Computed values

Pt(MeCp)Me3 adsorbed on bare monoclinic HfO2(001) (coverage 0.95 per nm², intact) was studied in r²SCAN+rVV10 (remark: not checked against measurements; partly dissociated, with a bond stretched by over 18%; the surface is metastable, as it has a lower form; a bond of the surface opens), where its electronic adsorption energy ΔE_ads, exothermic negative equals -2.64 eV.

A surface Ni atom (bonded to 4 Si, and to 2 C of the adsorbate; 0.1 Å above the adsorbate-free surface's top heavy atom) beside intact adsorbed RuCp2 on clean NiSi(010) surface (indexed in Pnma with b as the shortest axis) (adsorption density 0.89 nm⁻²) was studied in RPBE ΔSCF on r²SCAN+rVV10 geometries (remark: its lab check passed, but had no case like this; the thin slab distorts; the surface is metastable, as it has a lower form; partly dissociated, with a bond stretched by over 18%; its calibration, in a metal, may not carry over), where its Ni 2p3/2 core-level binding energy (CLBE, Fermi-level reference, aligned to one measured peak) equals 852.96 eV.